* methylated amorphous SiO2 (a model of SiOCH), with 2.8 Si-CH3 and 1.4 OH per nm², reaction O-[C3H9Si]* + TiBr4 → O-TiBr3* + [C3H9Si]Br at a full inhibitor layer of (dimethylamino)trimethylsilane (bound by SiMe3(NMe2) + H* → SiC3H9* + C2H7N; 0.7 per nm²), 1.45 nm² cell, gas at 10 Pa: transition-state theory on rev-vdW-DF2//r2SCAN+rVV10 (remark: not checked against measurements; one patch of a glass that a learned potential made; the slab may have a lower form; with estimated vibrations) log10 of the net rate per site in s⁻¹, ignoring competing reactions (250 °C) -14.2, log10 of the net rate per site in s⁻¹, ignoring competing reactions (400 °C) -11.1, log10 of the net rate per site in s⁻¹, ignoring competing reactions (550 °C) -9.0
* bare (0001) face of ruthenium, reaction [C2H3O2]* + Ru(dmpd)2 → dmpd* + [C2H3O2]Ru(dmpd)* (Ru(dmpd)2 = bis(2,4-dimethylpentadienyl)ruthenium) at a full inhibitor layer of acetic acid (bound by AcOH → C2H3O2* + ½ H2; 7.6 per nm²), less one molecule per cell,, supercell area 1.57 nm², p_gas = 10 Pa: transition-state theory on r2SCAN+rVV10 (remark: not checked against measurements; from a constrained structure, not a true saddle; the final products' energy is unknown; with estimated vibrations) log10 of the net rate per site in s⁻¹, ignoring competing reactions (150 °C) -57.3, log10 of the net rate per site in s⁻¹, ignoring competing reactions (250 °C) -46.9, log10 of the net rate per site in s⁻¹, ignoring competing reactions (350 °C) -39.8
* a-Si₃N₄ with 4.3 NH₂/nm² and 4.3 NH/nm², reaction [C2H3O2]* + MoO2(acac)2 → acac* + [C2H3O2]MoO2(acac) (MoO2(acac)2 = bis(acetylacetonato)dioxomolybdenum) at a full inhibitor layer of acetic acid (bound by AcOH + NH2* → C2H3O2* + NH3; 4.3 per nm²), supercell area 1.16 nm², p_gas = 10 Pa: transition-state theory on HSE06-D3(BJ)//r2SCAN+rVV10 (remark: not checked against measurements; a higher saddle may lie on the way; from a constrained structure, not a true saddle; its edge-sharing tetrahedra may be unusually reactive; one patch of a glass that a learned potential made; the slab has a lower form; with estimated vibrations) log10 of the net rate per site in s⁻¹, ignoring competing reactions (150 °C) -32.4, log10 of the net rate per site in s⁻¹, ignoring competing reactions (250 °C) -27.0, log10 of the net rate per site in s⁻¹, ignoring competing reactions (350 °C) -23.4
* amorphous Al₂O₃ surface with an OH density of 7.2 nm⁻², reaction Mo(CO)6 → Mo(CO)5* + CO at a full inhibitor layer of bis(dimethylamino)dimethylsilane (bound by SiMe2(NMe2)2 + H* → SiC4H12N* + C2H7N; 1.8 per nm²), less one molecule per cell,, supercell area 1.11 nm², p_gas = 10 Pa: transition-state theory on HSE06-D3(BJ)//r2SCAN+rVV10 (remark: not checked against measurements; an unconfirmed saddle; one patch of a glass that a learned potential made; the slab has a lower form; with estimated vibrations) log10 of the net rate per site in s⁻¹, ignoring competing reactions (150 °C) -4.8, log10 of the net rate per site in s⁻¹, ignoring competing reactions (250 °C) -4.0, log10 of the net rate per site in s⁻¹, ignoring competing reactions (350 °C) -3.4
* bare (110) face of tungsten, reaction [C2H6N]* + Ru(EtCp)2 → EtCp* + [C2H6N]Ru(EtCp) (Ru(EtCp)2 = bis(ethylcyclopentadienyl)ruthenium) at a full inhibitor layer of bis(dimethylamino)dimethylsilane (bound by SiMe2(NMe2)2 → SiC4H12N* + C2H6N*; 1.3 per nm²), supercell area 1.48 nm², p_gas = 10 Pa: transition-state theory on r2SCAN+rVV10 (remark: not checked against measurements; from a constrained structure, not a true saddle; the final products' energy is unknown; with estimated vibrations) log10 of the net rate per site in s⁻¹, ignoring competing reactions (150 °C) -48.2, log10 of the net rate per site in s⁻¹, ignoring competing reactions (250 °C) -39.3, log10 of the net rate per site in s⁻¹, ignoring competing reactions (350 °C) -33.3
* amorphous HfO₂ surface with an OH density of 6.7 nm⁻², reaction [C4H12NSi]* + Ru(tmm)(CO)3 → [C4H12NSi]Ru(tmm)(CO)2* + CO (Ru(tmm)(CO)3 = tricarbonyl(trimethylenemethane)ruthenium) at a full inhibitor layer of bis(dimethylamino)dimethylsilane (bound by SiMe2(NMe2)2 + H* → SiC4H12N* + C2H7N; 1.7 per nm²), less one molecule per cell,, supercell area 1.19 nm², p_gas = 10 Pa: transition-state theory on ωB97M-V//r2SCAN+rVV10 (remark: not checked against measurements; an unconfirmed saddle; one patch of a glass that a learned potential made; with estimated vibrations) log10 of the net rate per site in s⁻¹, ignoring competing reactions (150 °C) -18.1, log10 of the net rate per site in s⁻¹, ignoring competing reactions (250 °C) -14.6, log10 of the net rate per site in s⁻¹, ignoring competing reactions (350 °C) -12.3
* bare TiN(100) surface, reaction [C4H4N]* + Ru(EtCp)2 → EtCp* + [C4H4N]Ru(EtCp)* (Ru(EtCp)2 = bis(ethylcyclopentadienyl)ruthenium) at a full inhibitor layer of pyrrole (bound by pyrrole → C4H4N* + ½ H2; 3.9 per nm²), supercell area 1.78 nm², p_gas = 10 Pa: transition-state theory on rev-vdW-DF2//r2SCAN+rVV10 (remark: not checked against measurements; from a constrained structure, not a true saddle; the constraint may raise the top; the product can fall back, so it assumes a further step that takes 1 s; with estimated vibrations) log10 of the net rate per site in s⁻¹, ignoring competing reactions (150 °C) -34.1, log10 of the net rate per site in s⁻¹, ignoring competing reactions (250 °C) -30.2, log10 of the net rate per site in s⁻¹, ignoring competing reactions (350 °C) -27.6
* bare (111) face of copper, reaction [C2H3O2]* + Hf(NEtMe)4 → NEtMe* + [C2H3O2]Hf(NEtMe)3* (Hf(NEtMe)4 = tetrakis(ethylmethylamido)hafnium) at a full inhibitor layer of acetic acid (bound by AcOH → C2H3O2* + ½ H2; 6.7 per nm²), less one molecule per cell,, supercell area 1.48 nm², p_gas = 10 Pa: transition-state theory on optB88-vdW//r2SCAN+rVV10 (remark: not checked against measurements; a product has no bond to the surface, and might desorb; an unconfirmed saddle; with estimated vibrations) log10 of the net rate per site in s⁻¹, ignoring competing reactions (150 °C) -12.0, log10 of the net rate per site in s⁻¹, ignoring competing reactions (250 °C) -10.5, log10 of the net rate per site in s⁻¹, ignoring competing reactions (350 °C) -9.5